{"formula": "cubic FeGaSi", "sg": "F-43m", "xc": "HSEsol", "remark": "doubtful: a missing or small moment may come from starting with too little spin, or none; without LO-TO splitting", "top zone-centre optical mode [cm^-1]": 302}
{"formula": "tetragonal TaZr2Mo5", "sg": "I4/mmm", "xc": "PBEsol", "remark": "without LO-TO splitting", "top zone-centre optical mode [cm^-1]": 241}
{"formula": "rhombohedral Si5C3", "sg": "R3m", "case": "[0001] axis strained uniaxially by +1%", "xc": "r2SCAN", "remark": "without LO-TO splitting", "top zone-centre optical mode [cm^-1]": 802}
{"formula": "CaC4Se4", "sg": "I41/amd", "xc": "r²SCAN+D3(BJ)", "remark": "without LO-TO splitting", "top zone-centre optical mode [cm^-1]": 2134}